First-principles data

In3Ga2P3As2 [Imm2] by LDA -> unit-cell edge length a 4.046 Å, b-axis lattice constant 4.047 Å, lattice parameter c 28.79 Å
ordered NbMoSe$_{2.5}$Te$_{1.5}$ [No. 6] by PBE -> density of states within about 0.4 eV of the Fermi energy 0.435 states/eV per atom
zinc-blende carborundum(110) surface, H-terminated 20.1 Å slab by HSE06@PBE -> calculated energy gap 2.46 eV; vs measured: bulk SiC (3C, F-43m): band gap = 2.39 eV
CuAl$_{2}$ (copper dialuminide) [No. 65], (010) slab, slab thickness = 5.8 Å by LDA (remark: doubtful: it includes the strain energy of another functional's geometry) -> surface energy γ 1.33 J m⁻²
Ti$_{2}$Hf$_{2}$CN$_{3}$ [No. 166], neutral V$_\text{N}$ (next to 3 Hf and 3 Ti), simulation box of 32 atoms by optB88-vdW -> density of states within about 0.4 eV of the Fermi energy 0.307 states/eV per atom
FeB-type titanium monosilicide(001) surface [No. 62], slab thickness = 9.9 Å by RPBE -> workfunction 3.69 eV
ordered Na$_{0.5}$Li$_{0.5}$Sn$_{2}$As$_{2}$ [No. 10] by PBE+rVV10L (remark: doubtful: it includes the strain energy of another functional's geometry) -> formation enthalpy -0.26 eV/atom
2H-tantalum disulphide, isolated sheet, layer number N = 1 by PBE+D3(BJ) -> density of states within about 0.2 eV of the Fermi energy 0.745 states/eV per atom